| Formula | Space group | Functional | Result |
|---|---|---|---|
| Zr4Pt3Be2Si3 | Pm | r2SCAN meta-GGA | density 9.26 g/cm³; energy above competing phases 52 meV/atom; cohesive energy 6.11 eV/atom; states at Fermi level 0.38 per eV per atom |
| Ta₃O₇F | Cmm2 | r2SCAN meta-GGA | energy above competing phases 9 meV/atom |
| CoBaF₅ | C2/m | r²SCAN+U | formation energy -3.06 eV/atom |
| Li3Ni2In3 | I-42d | r2SCAN meta-GGA | volume 15.5 Å³/atom |